Simulation summary

Compound, Case, Functional, Remark, Result
bare In0.5Ga0.5As (110) substrate, "C atom (bonded to 3 H and O) of intact adsorbed MeOH, coverage 0.69 per nm²", r2SCAN on r2SCAN+rVV10 geometries, "the alloy is an ordered stand-in; less sure, as electrons probably drifted into a level that the hole pulls down", "C Bader charge (core-hole state, incl. hole charge) -0.62 e; adsorbate Bader electron gain in the core-hole state (overstates charge transfer) 0.22"
bare Cu(100) slab, "F atom (bonded to 2 Cu of the surface; one of 2 alike) of reacted F2 (split into 2 × F (on Cu)), coverage 0.99 per nm²", PBEsol ΔSCF on r2SCAN+rVV10 geometries, "its lab check passed, but had no case like this; other products may be lower", "F 1s binding energy (referenced to the Fermi level, calibrated to one measured line) 682.90 eV"